InGaZnO4 with an amorphous structure, Ga atom (bonded to 4 O; to 5 O without the defect; 2.92 Å from the defect) at an O vacancy holding one H (charge -1; as H on metal; the missing O was bonded to 1 Ga and 3 Zn; nearest metals Zn at 1.8 Å, Zn at 1.9 Å, Zn at 2.0 Å, Ga at 3.0 Å and In at 3.3 Å) / r²SCAN (remark: such values missed their lab check; a learned potential made the glass; it may ionize in a larger cell; metals trap two of the electrons, and in HSE06 such forms are almost never as stable as charge +1) / nuclear quadrupole coupling constant C_Q of ⁷¹Ga: -24.4 MHz / asymmetry parameter η of the electric field gradient tensor: 0.78